Simulation summary

According to HSE06, NaLaSn₂Se₄ in P2/m, no. 10 has a calculated direct band gap of 1.39 eV, a calculated band-gap energy (incl. SOC) of 1.34 eV and a calculated smallest direct gap including spin–orbit coupling (SOC) of 1.34 eV.
According to r2SCAN+rVV10, Cs₂Bi₈Se₁₃ in P2₁/m, no. 11 has an E_hull of 2 meV/atom, a cohesion energy of 3.11 eV/atom, a crystallographic density Dx of 6.87 g/cm³ and a formation energy per atom including spin-orbit coupling of -0.538 eV/atom.